Computed values

TaMo (Pm-3m) by r²SCAN+rVV10 → volume 16 Å³ per atom
ScNiP (Pnma), (112) surface, spin polarization neglected by DFT-r2SCAN → work function 3.9 eV
DyBiTe (P4/nmm) by r²SCAN+rVV10 → density 9.46 g/cm³, energy above competing phases -19 meV/atom, states at Fermi level 0.12 per eV per atom
Sc2Pd3Sn (P-3m1) by DFT-r2SCAN → density 8.27 g/cm³, energy above competing phases 10 meV/atom, cohesive energy 4.81 eV/atom, states at Fermi level 0.43 per eV per atom
high-temperature hexagonal BaAl2O4 by DFT-r2SCAN (remark: with most of the surface rearranged) → elongation of the equilibrium shape 1, flatness of the equilibrium shape 1.01, share of the equilibrium shape on its main form of face 27 %, mean surface energy of the equilibrium shape 1.40 J/m², formation energy of a 5 nm particle -3.158 eV per atom, sphericity of the equilibrium shape 0.95
Ti4MoCo3 (P4/mmm) by DFT-r2SCAN → density 6.90 g/cm³, energy above competing phases 30 meV/atom, cohesive energy 5.12 eV/atom, states at Fermi level 0.66 per eV per atom
AgZn2AlO4 (I-42m), carriers: electrons by PBEsol, with HSE06's band energies → acoustic phonons' share of the electrons' resistance, to the nearest 5% 15 %, electrons' density-of-states mass on HSE06's bands 0.30 mₑ
NaBa2O (Cmme) by r²SCAN+rVV10 → bulk modulus 11 GPa
Li5TaO5 (C2/m) by G₀W₀@r²SCAN → computed excess of the least direct gap over the band gap by G0W0, before the exciton 0.22 eV
Ti3GeO8 (Cmmm) by DFT-r2SCAN → bulk modulus 239 GPa
Mg2GeSe4 (I-4) by r²SCAN+rVV10 → density 4.02 g/cm³, energy above competing phases 66 meV/atom, cohesive energy 3.56 eV/atom
Mn2VO5 (Pnma) by r²SCAN+rVV10 → bulk modulus 125 GPa
CdGa2GeN4 (I-42m) by DFT-HSE06 → computed band gap 2.4 eV
Zr3P (P42/n), (111) surface by DFT-r2SCAN → work function 3.6 eV
Sr2GeO4 (Pna21), Be_i by DFT-r2SCAN (remark: with the framework broken) → binding energy of one added Be atom -0.54 eV
Sb(BF4)F4 (P21/c), V_B^0 by r²SCAN+rVV10 → change of the net moment by a vacancy 1 μB